DFT results

Crystal, Case, Functional, Remark, Position of the +2/+1 charge transition level relative to the valence-band maximum of 4H-SiC [eV]
"C_i near the SiO2/4H-SiC interface, polar (0001) and (000-1) faces", "6.8 Å into the 4H-SiC from interface 1, the Si face, (0001), of 4H-SiC against SiO2, bonded to 1 C + 2 Si at charge +2, bonded to 1 C + 3 Si at charge -2", r2SCAN, one site in one model; a lower state of another sort isn't counted; the same calculation in HSE06 missed its lab check, 0.62